First-principles data

ZrTa2C3 (No. 164) | r2SCAN | DOS within ~0.4 eV of E_F 0.271 states/eV per atom
PbSeO3 (No. 11) | rev-vdW-DF2 | average layer spacing d_avg 4.177 Å
WSSe (No. 160), nanosheet, 2 layers thick | PBE | electron band mass 0.66 m_0
ScNbAl2Sb2 (No. 22) | PBEsol | atomic volume 19.3 Å³ per atom
SrLa (No. 187) | SCAN | calculated E_g 0.00 eV
InN, thin (11-20)-oriented layer, with a thickness of about 7 Å | HSE06@PBE | calculated E_g (direct) 1.181 eV
Bi4Sb2Te9 (No. 12), nanosheet, 2 layers thick | rVV10 | VBM depth below vacuum 5.15 eV
Li4AuCuSb2 (No. 160), (11-20) slab, slab thickness = 9.0 Å | PET-MAD-S 1.6 (machine-learned potential) | γ_surf 0.52 J/m2
Ni3Sn4 (No. 12), (001) slab, slab thickness = 5.0 Å | r2SCAN | work function 4.43 eV
Na3LiC2O6 (Cm) | MACE-MPA-0 (machine-learned potential) | max. Γ phonon freq. (computed cell) 1421 cm-1
Zn2SSe (P3m1) | PET-OMat-S (machine-learned potential) | atomic volume 21.9 Å³ per atom
SnSSe, neutral Sn vacancy (next to 2 S and 4 Se) in a sheet, 27-atom cell | PBEsol | geometric thickness (center to center of the outermost atoms) 3.788 Å | average outward movement of the atoms coordinating the defect site -0.097 Å | greatest distance moved by any host atom 1.108 Å
TiNbCu4 (No. 38), (110) slab, slab thickness = 5.7 Å | PBEsol | γ_surf 2.20 J/m2
Cr3Fe4 (No. 12), (100) slab, slab thickness = 8.3 Å | SevenNet-0 (machine-learned potential) | γ_surf 2.41 J/m2
ordered Ge0.25Si0.75O2 (No. 65) | RPBE | calculated largest energy gap near the Fermi level 3.831 eV | calculated HOMO-LUMO energy gap ΔE_HL 3.831 eV
rock-salt MgSe (No. 225), (001) slab, slab thickness = 13.6 Å | rSCAN | γ_surf 0.39 J/m2